DFT results

Crystal & System & Theory & Remark & Δ$_{r}$H(298 K) [eV] \\
\hline
reaction IrH(CO)4(g) → Ir(s) + 4 CO(g) + 1/2 H2(g) & - & ωB97M(2) with measured sublimation enthalpies & the same calculation in ωB97M-V missed its lab check & 2.29 \\
overall reaction Mo(C$_{6}$H$_{6}$)$_{2}$(g) + 6 CH$_{3}$CH$_{2}$OH(g) → Mo(s) + 6 CH$_{3}$CHO(g) + 6 C$_{2}$H$_{4}$(g) & - & CCSD(T) with measured sublimation enthalpies & - & 4.20 \\
reaction Ni(EtCp)2(g) + 2/3 Si3H8(g) → NiSi2(s) + 2 cyclo[C(CCH2)CHCHCHCH](g) + 17/3 H2(g) & - & ωB97M-V with measured sublimation enthalpies and rev-vdW-DF2's formation energy of the solid & this method missed its lab check & 3.62 \\
reaction TiCpCl3(g) + 4 Al(CH3)3(g) + 13/2 H2(g) → Al3Ti(s) + AlCl3(g) + CpH(g) + 12 CH4(g) & - & CCSD(T) with measured sublimation enthalpies and rev-vdW-DF2's formation energy of the solid & - & -7.16 \\
reaction Ru(C2H5)Cp(CO)2(g) + (CH3)3CNH2(g) → Ru(s) + 5 C2H4(g) + HCN(g) + 2 CO(g) & - & CCSD(T) with measured sublimation enthalpies & - & 5.29 \\
reaction Ni(iPr-dad)2(g) + 1/2 Si2Cl6(g) + 3/2 H2(g) → NiSi(s) + 4 CH3C(CH2)NH2(g) + 2 C2H2(g) + 3 HCl(g) & iPr-dad: 1,4-diisopropyl-1,4-diazabutadiene & ωB97M-V with measured sublimation enthalpies and rev-vdW-DF2's formation energy of the solid & this method missed its lab check & 6.10 \\
reaction RhCp(CO)2(g) + 5 (CH3)2NNH2(g) → Rh(s) + 5 CH3NCH2(g) + 5 HCN(g) + 2 CO(g) + 15/2 H2(g) & - & ωB97M-V with measured sublimation enthalpies & this method missed its lab check & 6.60 \\
the reaction 6 Pt(CH2CHCH2)2(g) + 5 SiH3N(CH3)2(g) → Pt6Si5(s) + 12 CH3CHCH2(g) + 4 HN(CH3)2(g) + CH3NCH2(g) & - & ωB97M-V with measured sublimation enthalpies and rev-vdW-DF2's formation energy of the solid & this method missed its lab check & -19.15 \\